| Compound | Symmetry | System | Functional | Result |
|---|---|---|---|---|
| Mo | Im-3m | C-N pair (interstitial C and interstitial N), 108-site supercell, 3.66 Å apart, sharing 1 host neighbour, C beside 6 Mo, N beside 6 Mo | DFT-r2SCAN | change in the relaxation volume on pairing -0.3 Å³; largest displacement of a host atom 0.41 Å; Bader charge of C -1.49 e; shortest C-Mo distance 1.94 Å; Bader charge of N -1.52 e; shortest N-Mo distance 1.95 Å |
| cubic Ir | Fm-3m | Cu on one Ir site paired with O displaced from the center of a second, vacant Ir site, 108-site cell, d_pair = 2.89 Å, site-to-site distance 2.72 Å, 1 host neighbor in common, CN(O–Ir) = 3 | DFT-r2SCAN | change in the relaxation volume on pairing 0.3 Å³; largest displacement of a host atom 0.12 Å; Bader charge of Cu 0.39 e; shortest Cu-Ir distance 2.68 Å; displacement of Cu off the lattice site 0.03 Å; Bader charge of O -0.79 e |
| hexagonal Ru | P63/mmc | pair of boron and oxygen interstitials, 96-site supercell, B–O distance 4.14 Å, no shared host neighbors, B coordinated by 6 Ru and O by 4 Ru | DFT-r2SCAN | change in the relaxation volume on pairing -0.1 Å³; largest displacement of a host atom 0.39 Å; Bader charge of B -0.05 e; shortest B-Ru distance 2.01 Å; Bader charge of O -0.96 e; shortest O-Ru distance 1.88 Å |
| cubic Co | Fm-3m | pair of hydrogen and oxygen interstitials, supercell: 108 sites, separation: 2.52 Å, shared host neighbors: 2, Co neighbors: 6 for H, 6 for O | DFT-r2SCAN | change in the relaxation volume on pairing 0.0 Å³; largest displacement of a host atom 0.19 Å; Bader charge of H -0.34 e; shortest H-Co distance 1.79 Å; Bader charge of O -1.17 e; shortest O-Co distance 1.93 Å |
| Rh | Fm-3m | Cu-N pair (Cu on Rh's site and interstitial N), 108-site supercell, 4.26 Å apart, sharing 1 host neighbour, N beside 6 Rh | DFT-r2SCAN | change in the relaxation volume on pairing -0.2 Å³; largest displacement of a host atom 0.13 Å; Bader charge of Cu 0.23 e; shortest Cu-Rh distance 2.62 Å; displacement of Cu off the lattice site 0.03 Å; Bader charge of N -0.88 e |